formula & case & method & remark & reaction energy per molecule relative to the uncoated surface and gas-phase molecules (negative = favorable) [eV] \\
\hline
bare (111)-oriented Cu$_{2}$O surface & ordered monolayer of the amine C10H6F17N (R-NH2 → RNH2*, R = 1H,1H,2H,2H-perfluorodecyl), coverage 2.15 molecules nm⁻², 2 per surface cell & BEEF-vdW on rev-vdW-DF2 geometries & not checked against measurements; a non-stoichiometric surface may be more stable; includes a rearrangement of the surface & -2.13 \\
adsorbate-free monoclinic HfO$_{2}$(001) surface & ordered monolayer of the thiol C18H38S (R-SH → RS* + H*, R = octadecyl, H* on a surface anion), coverage 3.79 molecules nm⁻², 1 per surface cell & BEEF-vdW on rev-vdW-DF2 geometries & not checked against measurements & -2.10 \\